We ran HISS on the (100) face of Pd2NiF8 [#12] (slab thickness = 4.5 Å) (remark: not the ground state) and found that its largest local spin magnetic moment μ_spin is 0.953 μB.
We ran DFT-HSE06 on Cs2MnI6 [Fm-3m] (remark: doubtful: the cell isn't fully relaxed) and found that its largest local spin magnetic moment μ_spin is 3.972 μB.
When AuCr4GaS8 [#216] is calculated with HSEsol (remark: not the ground state), the largest local spin magnetic moment μ_spin is 2.916 μB.
When Cu4As4ClF19 [#1] is calculated with PBEsol+SOC (remark: not the ground state; doubtful: the moment doesn't fit the electron count, so bands are partly filled on this k-mesh), the largest local spin magnetic moment μ_spin is 0.658 μB and the maximum on-site orbital magnetic moment (absolute value) is 0.046 μB.